First-principles data

formula & case & theory & remark & adsorption energy for molecular (undissociated) adsorption, negative if favourable [eV] \\
\hline
a-SiO₂ (4.1 OH/nm²) & tetrakis(dimethylamido)hafnium adsorbed on a full inhibitor layer of acetic acid (bound by AcOH + OH* → C2H3O2* + H2O; 3.4 per nm²), 1.45 nm² surface unit cell & r2SCAN+rVV10 & not checked against measurements; one patch of a glass that a learned potential made; the slab has a lower form & -1.08 \\
clean W(110) surface & (cyclopentadienyl)tris(dimethylamido)hafnium adsorbed on a full inhibitor layer of butanoic acid (bound by nPrCOOH → C4H7O* + O* + ½ H2; 4.0 per nm²), 1.48 nm² surface unit cell & optB88-vdW//r2SCAN+rVV10 & not checked against measurements & -1.33 \\
amorphous Si3N4 with 4.3 NH2 and 4.3 NH per nm² & Mo(CO)6 adsorbed on a full inhibitor layer of acetic acid (bound by AcOH + NH2* → C2H3O2* + NH3; 4.3 per nm²), less one molecule per cell,, 1.16 nm² cell & optB88-vdW//r2SCAN+rVV10 & not checked against measurements; one patch of a glass that a learned potential made; the slab has a lower form & -0.77 \\
a-Al₂O₃ (7.2 OH/nm²) & MoCl5 adsorbed on a full inhibitor layer of ethanethiol (bound by EtSH + OH* → C2H5S* + H2O; 4.5 per nm²), 1.11 nm² surface unit cell & r2SCAN+rVV10 & not checked against measurements; one patch of a glass that a learned potential made; the slab has a lower form & -1.19 \\